Simulation summary

Formula  Symmetry  System  Method  Work function [eV]  observed
Hf2Zn  I4/mmm  (105) surface  r2SCAN  3.98  -
tetragonal FePd6Au (112) surface  P4/mmm  -  r2SCAN  5.03  -
orthorhombic TaMo7 (112) surface  Immm  -  r2SCAN  4.31  -
orthorhombic Fe4Ni (113) surface  Fmmm  -  r2SCAN  4.45  -
trigonal LaMg2Bi2 (10-12) surface  P-3m1  -  r2SCAN  3.57  -
hexagonal Zr5Al3N (10-10) surface  P63/mcm  -  LDA  4.67  -
hexagonal Mo4N3 (0001) surface  P63/mmc  -  r2SCAN  5.86  -
L10 NiPt  P4/mmm  (201) surface  r2SCAN  4.76  -
orthorhombic TiCoSi (112) surface  Pnma  -  r2SCAN  4.38  -
tetragonal ScCu2 (103) surface  I4/mmm  -  r2SCAN  3.87  -
orthorhombic NaRhPb2 (021) surface  Cmcm  -  r2SCAN  2.59  -
TmMn4Si2  P42/mnm  (100) surface  r2SCAN  3.62  -
monoclinic La3SbN2 (101) surface  P21/m  -  r2SCAN+rVV10  2.62  -
fcc Au (211) surface  -  -  r2SCAN  5.08  Au (Fm-3m): work function = 5.1 eV (approximate value)
TaV5C4  C2/m  (11-1) surface  r2SCAN  3.64  -
orthorhombic Mn2Co3Si (100) surface  Cmmm  -  r2SCAN  4.53  -
monoclinic Fe8Co2Ga (40-3) surface  C2/m  -  r2SCAN  4.82  -
orthorhombic MnPd2 (001) surface  Pnma  -  r2SCAN  4.21  -
orthorhombic CaNbO3 (120) surface  -  -  r2SCAN  2.51  -
hexagonal Ti3Si (20-21) surface  P63/mmc  -  r2SCAN  4.09  -
cubic perovskite SrNiO3 (110) surface  -  -  r2SCAN  6.14  -
Na13Pb2  P-1  (-211) surface  r2SCAN  2.74  -
SmPtGe2  Immm  (001) surface  r2SCAN  2.62  -
orthorhombic HfFe6Ga6 (011) surface  Immm  -  r2SCAN  4.22  -